Simulation summary

Within r2SCAN + spin-orbit coupling, Ba2CaBi2 intermetallic (Ibam, No. 72) is found to have a spin-splitting energy ΔE (VB) of 0.00 meV, an α (VB spin splitting) of 0.00 eV Å, a spin splitting ΔCB of 0.00 meV and a spin-splitting strength α in the conduction band of 0.00 eV Å.
Within r2SCAN + spin-orbit coupling, GeSbTe (Pnna, No. 52) is found to have a spin-splitting energy ΔE (VB) of 0.00 meV, an α (VB spin splitting) of 0.00 eV Å, a spin splitting ΔCB of 0.00 meV and a spin-splitting strength α in the conduction band of 0.00 eV Å.
Hf7ZrO16 (P-1) was studied in r2SCAN + spin-orbit coupling, where its spin-splitting energy ΔE (VB) equals 0.00 meV, its α (VB spin splitting) equals 0.00 eV Å, its spin splitting ΔCB equals 0.00 meV and its spin-splitting strength α in the conduction band equals 0.00 eV Å.
the strontium lanthanum silver telluride SrLaAgTe3 (Cmcm, No. 63) was studied in r2SCAN + spin-orbit coupling, where its spin-splitting energy ΔE (VB) equals 0.00 meV, its α (VB spin splitting) equals 0.00 eV Å, its spin splitting ΔCB equals 0.00 meV and its spin-splitting strength α in the conduction band equals 0.00 eV Å.